[BEEF-vdW] La2Cu3GaGe4 [P-4m2], neutral antisite Cu on the Ge sublattice (site 1 of 3), 30-atom supercell, elemental reference states (remark: doubtful: it includes the strain energy of another functional's geometry): defect formation energy = 0.40 eV
[r2SCAN meta-GGA] Sr2AuZn4Sn3 [P-4m2], neutral Sr vacancy, periodic cell with 30 atoms: average outward breathing displacement of the defect's nearest neighbours = -0.009 Å, largest host-atom relaxation distance = 0.134 Å